DFT results

* 4H-silicon carbide, vacancy-gallium pair (VC–GaSi), 4H polytype, charge 0, spin 1/2, on the hexagonal site of Si and the quasi-cubic site of C, about Cs symmetry, nucleus: C with 4 Si at 1.87 to 1.89 Å, 4.88 Å from the atom with the most spin, mean of 2 alike: hybrid DFT (HSE06) principal ¹³C hyperfine coupling constant of smallest magnitude 21.4 MHz, middle principal component of the carbon-13 HFC tensor (ordered by magnitude) 21.9 MHz, largest-magnitude principal component of the carbon-13 HFC tensor 30.3 MHz, core spin-polarisation contribution to the ¹³C Fermi contact term -2.44 MHz
* α-aluminum oxide, magnesium-carbon pair (MgAl–CO), charge 0, spin 1/2, about C1 symmetry, nucleus: C with 1 O at 1.57 Å and 3 Al at 1.94 to 2.05 Å, part of the defect and with the most spin: hybrid DFT (HSE06) principal ¹³C hyperfine coupling constant of smallest magnitude -6.68 MHz, middle principal component of the carbon-13 HFC tensor (ordered by magnitude) -9.48 MHz, largest-magnitude principal component of the carbon-13 HFC tensor 211 MHz, core spin-polarisation contribution to the ¹³C Fermi contact term -82.0 MHz
* ferroelectric orthorhombic hafnia, scandium-carbon pair (ScHf–CO), charge 0, spin 1/2, on the O site with 3 Hf at a mean 2.10 Å, about C1 symmetry, nucleus: C with 1 O at 1.42 Å, 1 Sc at 2.21 Å and 3 Hf at 2.21 to 2.75 Å, part of the defect and with the most spin: hybrid DFT (HSE06) (remark: this charge is never the stable one; the electron may be partly the host's own) principal ¹³C hyperfine coupling constant of smallest magnitude -16.7 MHz, middle principal component of the carbon-13 HFC tensor (ordered by magnitude) -21.3 MHz, largest-magnitude principal component of the carbon-13 HFC tensor 151 MHz, core spin-polarisation contribution to the ¹³C Fermi contact term -63.5 MHz
* carbon (C) (Fd-3m), gallium at a substitutional site (GaC), charge +1, spin 1, about C3v symmetry, nucleus: C with 4 C at 1.51 to 1.56 Å, 1.51 Å from the atom with the most spin, mean of 6 alike: hybrid DFT (HSE06) (remark: probably depends on the cell's size) principal ¹³C hyperfine coupling constant of smallest magnitude 0.08 MHz, middle principal component of the carbon-13 HFC tensor (ordered by magnitude) -4.69 MHz, largest-magnitude principal component of the carbon-13 HFC tensor -6.10 MHz, core spin-polarisation contribution to the ¹³C Fermi contact term -1.83 MHz
* ordered Hf0.5Zr0.5O2 (Pc), gallium-carbon pair (GaHf–CO), polar orthorhombic phase, Hf and Zr in alternate (001) planes, charge 0, spin 1/2, on the O site with 2 Hf and 1 Zr at a mean 2.11 Å, about C1 symmetry, nucleus: C with 1 O at 1.44 Å, 1 Ga at 1.90 Å and 1 Zr at 2.31 Å, part of the defect and with the most spin: hybrid DFT (HSE06) (remark: this charge is never the stable one) principal ¹³C hyperfine coupling constant of smallest magnitude 19.7 MHz, middle principal component of the carbon-13 HFC tensor (ordered by magnitude) 25.8 MHz, largest-magnitude principal component of the carbon-13 HFC tensor 232 MHz, core spin-polarisation contribution to the ¹³C Fermi contact term -81.1 MHz
* wurtzite AlN (P63mc), B on Al's site next to C on N's site, charge 0, spin 1/2, about C1 symmetry, nucleus: C with 1 B at 1.65 Å and 3 Al at 2.00 to 2.10 Å, part of the defect and with the most spin: hybrid DFT (HSE06) principal ¹³C hyperfine coupling constant of smallest magnitude -21.5 MHz, middle principal component of the carbon-13 HFC tensor (ordered by magnitude) -22.5 MHz, largest-magnitude principal component of the carbon-13 HFC tensor 145 MHz, core spin-polarisation contribution to the ¹³C Fermi contact term -62.3 MHz
* Si2N2O (Cmc21), C on N's site next to C on N's site, charge 0, spin 1, about C1 symmetry, nucleus: C with 3 Si at 1.81 to 1.82 Å, part of the defect and with the most spin: hybrid DFT (HSE06) principal ¹³C hyperfine coupling constant of smallest magnitude 5.33 MHz, middle principal component of the carbon-13 HFC tensor (ordered by magnitude) 10.2 MHz, largest-magnitude principal component of the carbon-13 HFC tensor 107 MHz, core spin-polarisation contribution to the ¹³C Fermi contact term -39.6 MHz